Computed values

Within r2SCAN, In2Pt3Pd3 (space group Pmmm) is found to have an absorption cross section per unit volume of a small sphere in water from 400 to 700 nm of 14 μm²/μm³ and an absorption cross section per unit volume of a small sphere in water from 700 to 1350 nm of 4.2 μm²/μm³.
Within r2SCAN, Ga3AgSc3 (space group C2/m) is found to have an EFG tensor eigenvalue Vzz for Ag of 6.50 ×10²¹ V/m² and an asymmetry parameter of the electric field gradient at Ag of 0.38.